Fe2Rh9Ir (P4/mmm) was studied in r²SCAN, where its sizes of spin moments (with spin-orbit coupling, Fe) equals 3.38 μB.

Within r²SCAN, CsCl-type MoTa is found to have a plasma frequency of 8.08 eV, a rms Fermi velocity of 8.66 ×10⁵ m/s and a resistivity times mean free path of 6.88 ×10⁻¹⁶ Ω m².